Formula, Symmetry, Case, Theory, E_exf (HSE06+MBD-FI) [meV/Å²]
AlGeTe, "R-3m, no. 166", "scheme: MBD-FI, parts: layers", HSE06+MBD-FI (on r2SCAN+rVV10's structures), 12.7